PBEsol on r2SCAN geometries gives one impact of a neutral 50 eV Xe atom on clean (-111) surface of monoclinic HfO2 (normal incidence, impact line 0.80 Å from an O atom 1.2 Å below the top and 1.59 Å from a Hf atom 1.2 Å below the top, slab at 0 K) (remark: not checked against measurements; one trajectory, not a mean) a lasting change in total energy on going from the undisturbed target and free incident particle to the relaxed target plus any departed particles at rest of 5.83 eV.
r2SCAN gives one impact of a neutral 25 eV Ar atom on alpha-cristobalite SiO2 (101) (fluorine coverage: 4.9 atoms/nm²) (normal incidence aimed 0.67 Å from F and 1.21 Å from Si, these being 0.9 Å above and 0.6 Å below the top respectively, slab at 0 K) (remark: not checked against measurements; one trajectory, not a mean) a lasting change in total energy on going from the undisturbed target and free incident particle to the relaxed target plus any departed particles at rest of 3.29 eV.
r2SCAN gives one impact of a neutral 50 eV Ar atom on initially clean Si(100)-p(2×2) buckled-dimer surface with F at a coverage of 13.5 × 10¹⁴ cm⁻² (incident at 30° from the normal, on a line that passes 1.53 Å from F 1.0 Å above the top and 1.74 Å from F 0.9 Å above the top, slab at 0 K) (remark: not checked against measurements; a longer run might end differently; one trajectory, not a mean) a lasting change in total energy on going from the undisturbed target and free incident particle to the relaxed target plus any departed particles at rest of 5.63 eV.
r2SCAN+rVV10 on r2SCAN geometries gives one impact of a neutral 25 eV Br atom on reconstructed β-Si3N4(0001) surface, free of adsorbates (normal incidence, impact line 1.78 Å from a N atom 0.8 Å below the top and 0.46 Å from a Si atom 1.9 Å below the top, slab at 0 K) (remark: not checked against measurements; a longer run might end differently; one trajectory, not a mean) a net energy change after the Br impact: relaxed slab with the Br plus whatever left it at rest, minus pristine slab plus free Br of -1.90 eV.